| crystal | symmetry | functional | remark | result |
|---|---|---|---|---|
| CoNiAl$_2$ | P4/mmm, tetragonal | DFT-HSE06 | - | density of states within about 0.2 eV of the Fermi energy 0.223 states/eV per atom; Fermi-surface average of v$_F$ 8.570 10⁵ m/s |
| TaPt | P4/mmm, tetragonal | DFT-PBEsol | - | compression modulus 274 GPa |
| Nb$_4$CN$_3$ | Cmm2, orthorhombic | DFT-HSE06 | - | density of states within about 0.2 eV of the Fermi energy 0.351 states/eV per atom |
| Ti$_4$Mo | C2/m, monoclinic | PET-OMAD-S (machine-learned potential) | without LO-TO splitting | highest optical phonon frequency at Γ 237 cm-1 |